First-principles data

Co on C's site in 3C-SiC (F-43m) (charge +1, Co relaxed off the site, like an interstitial beside a vacancy) was studied in HSE06 (remark: from a small supercell, whose images affect the defect strongly; rough, as a distortion around the defect is nearly unstable), where its Co–Si stretching force constant for the 3 nearest Si atoms among the neighbors of Co and of its initial site equals 12.7 eV/Å², its Co–C stretching force constant for the 3 nearest C atoms among the neighbors of Co and of its initial site equals 4.3 eV/Å² and its Co–Si stretching force constant for the 4th nearest Si among the neighbors of Co and of its initial site equals -3.5 eV/Å².